Simulation summary

PBE+D3(BJ) gives Sc3B5N8 [P3m1, No. 156] a density of 3.150 g/cm³, an avg. NN distance r_NN of 1.756 Å, an a-axis length of 2.670 Å, a lattice constant c of 25.69 Å and an average distance from the Sc site to its first coordination shell of 2.099 Å. PBE gives HfZrVN3 [P3m1, No. 156] (remark: doubtful) a density of 9.201 g/cm³, an avg. NN distance r_NN of 2.192 Å, an a-axis length of 3.161 Å, a lattice constant c of 15.12 Å and a mean distance between the vanadium site and the 6 closest atoms of 2.146 Å. Experimentally, CdF2 (Fm-3m) has a density of 6.33 g/cm³ (298 K). PBE gives CdF2 [Pbcn, No. 60] a density of 5.293 g/cm³, an avg. NN distance r_NN of 2.235 Å, an a-axis length of 5.300 Å, a length of lattice vector b of 6.185 Å, a lattice constant c of 5.757 Å and a mean distance between the cadmium site and the 6 closest atoms of 2.278 Å. PBEsol gives La2CoTiS6 [P4/mmm, No. 123] a density of 5.090 g/cm³, an avg. NN distance r_NN of 2.415 Å, an a-axis length of 6.335 Å, a lattice constant c of 4.691 Å and a mean distance between the titanium site and the 6 closest atoms of 2.327 Å. PBE gives C15 NbCo2 [Fd-3m, No. 227] (ε_biax = -1% in the (001) plane) a density of 9.331 g/cm³, an avg. NN distance r_NN of 2.488 Å, a min. Nb–1NN distance of 2.762 Å, a longest Nb bond length in the first coordination shell of 2.899 Å and an ε_⊥ (normal to the (001) plane) of 0.975 %. r2SCAN gives Ca2YNbO6 [Cc, No. 9] a density of 4.038 g/cm³, an avg. NN distance r_NN of 2.067 Å, an a-axis length of 12.17 Å, a length of lattice vector b of 8.124 Å, a lattice constant c of 6.169 Å and a conventional unit cell angle β of 105.2 °. Experimentally, AgInSe2 (chalcopyrite, I-42d) has a density of 5.81 g/cm³ (X-ray). PBEsol gives AgInSe2 [R3m, No. 160] a density of 5.750 g/cm³, an avg. NN distance r_NN of 2.576 Å, an a-axis length of 4.302 Å, a lattice constant c of 20.57 Å and a minimum Ag–neighbor distance d_min of 2.538 Å. rev-vdW-DF2 predicts that Ge2NF [Pmn21] has a density of 5.039 g/cm³, an avg. NN distance r_NN of 2.058 Å, an a-axis length of 3.180 Å, a length of lattice vector b of 8.784 Å, a lattice constant c of 4.206 Å and a mean distance between the fluorine site and the 2 closest atoms of 2.127 Å. PBE predicts that InGa4As5 [Imm2, No. 44] has a density of 5.128 g/cm³, an avg. NN distance r_NN of 2.506 Å, an a-axis length of 4.127 Å, a length of lattice vector b of 20.65 Å, a lattice constant c of 5.837 Å and a mean distance between the arsenic site and the 4 closest atoms of 2.530 Å. PBE predicts that RhAl3 [P4/mmm, No. 123] has a density of 4.979 g/cm³, an avg. NN distance r_NN of 2.660 Å, an a-axis length of 2.855 Å, a lattice constant c of 7.521 Å and a mean distance between the rhodium site and the 12 closest atoms of 2.681 Å. PBEsol gives InB2N2P [Cm, No. 8] a density of 3.609 g/cm³, an avg. NN distance r_NN of 1.572 Å, an a-axis length of 15.73 Å, a length of lattice vector b of 3.019 Å, a lattice constant c of 9.426 Å and a conventional unit cell angle β of 126.5 °. Experimentally, TaS2 (trigonal) has a density of 7.1 g/cm³ (powder, pyknometric). PBE+D3(BJ) gives TaS2 [Pa-3, No. 205] a density of 7.456 g/cm³, an avg. NN distance r_NN of 2.468 Å, an a-axis length of 6.021 Å and a minimum Ta–neighbor distance d_min of 2.468 Å. PBE+D3(BJ) gives HfSnS4 [P2/m, No. 10] a density of 5.302 g/cm³, an avg. NN distance r_NN of 2.547 Å, an a-axis length of 5.781 Å, a length of lattice vector b of 3.625 Å, a lattice constant c of 6.360 Å and a conventional unit cell angle β of 91.62 °. PBEsol gives Hf4S4SeTe3 [R3m, No. 160] a density of 6.995 g/cm³, an avg. NN distance r_NN of 2.619 Å, an a-axis length of 7.561 Å, a lattice constant c of 18.76 Å and an average distance from the Hf site to its first coordination shell of 2.646 Å. r²SCAN+D3(BJ) gives Sn4S5Se3 [Pm, No. 6] (ordered, space group Pm, 46% unlike pairs) a density of 4.959 g/cm³, an avg. NN distance r_NN of 2.604 Å, an a-axis length of 6.438 Å, a length of lattice vector b of 3.724 Å, a lattice constant c of 12.18 Å and a conventional unit cell angle β of 90.34 °. In experiments on HgTe (F-43m), the density is 8.08 g/cm³ (single crystal, 298 K). r2SCAN gives rock-salt HgTe [Fm-3m, No. 225] a density of 9.622 g/cm³, an avg. NN distance r_NN of 3.048 Å, an a-axis length of 6.096 Å and a mean distance between the mercury site and the 6 closest atoms of 3.048 Å. PBE gives Ba2HfMnO6 [P4/mmm, No. 123] (remark: not the ground state) a density of 7.449 g/cm³, an avg. NN distance r_NN of 2.158 Å, an a-axis length of 5.702 Å, a lattice constant c of 4.142 Å and a mean distance between the hafnium site and the 6 closest atoms of 2.090 Å. PBEsol gives AlBN2 [R3m, No. 160] a density of 3.322 g/cm³, an avg. NN distance r_NN of 1.642 Å, an a-axis length of 2.849 Å, a lattice constant c of 14.04 Å and a mean distance between the aluminum site and the 4 closest atoms of 1.828 Å. Experimentally, Si3N4 (phase not stated) has a density of 3.2 g/cm³. PBE predicts that willemite-II Si3N4 [I-43d, No. 220] has a density of 3.412 g/cm³, an avg. NN distance r_NN of 1.756 Å, an a-axis length of 6.488 Å and a mean distance between the silicon site and the 4 closest atoms of 1.756 Å. PBEsol gives MnCoIn [F-43m, No. 216] a density of 7.280 g/cm³, an avg. NN distance r_NN of 2.568 Å, an a-axis length of 5.931 Å and a mean distance between the indium site and the 8 closest atoms of 2.568 Å. PBEsol predicts that InGaScAlSe6 [R3, No. 146] has a density of 5.365 g/cm³, an avg. NN distance r_NN of 2.571 Å, an a-axis length of 6.630 Å, a lattice constant c of 17.81 Å and a mean distance between the selenium site and the 4 closest atoms of 2.651 Å. PBEsol predicts that Al2InN3 [I4/mmm, No. 139] has a density of 5.860 g/cm³, an avg. NN distance r_NN of 2.021 Å, an a-axis length of 3.050 Å, a lattice constant c of 12.84 Å and a mean distance between the aluminum site and the 6 closest atoms of 2.133 Å. PBE+D3(BJ) predicts that SnVS4 [P-6m2, No. 187] has a density of 4.364 g/cm³, an avg. NN distance r_NN of 2.484 Å, an a-axis length of 3.391 Å, a lattice constant c of 11.38 Å and a mean distance between the tin site and the 6 closest atoms of 2.558 Å. LDA gives ZnSn5Se6 [Cmm2, No. 35] a density of 6.286 g/cm³, an avg. NN distance r_NN of 2.743 Å, an a-axis length of 7.261 Å, a length of lattice vector b of 21.20 Å, a lattice constant c of 3.888 Å and a mean distance between the zinc site and the 4 closest atoms of 2.503 Å.